With DFT-r2SCAN, we obtain for PdPt4Au (space group P4/mmm) an unscreened free-carrier plasma energy ħω_p of 6.26 eV, a minimum unscreened plasma energy over polarizations of 5.60 eV, a plasmonic figure of merit −ε′/ε″ at 633 nm of 0.98, a fraction of incident sunlight absorbed by an opaque specimen of 23 %, a daylight transmittance of a 10 nm film of 21 % and a hyperbolic window width of 0.00 eV.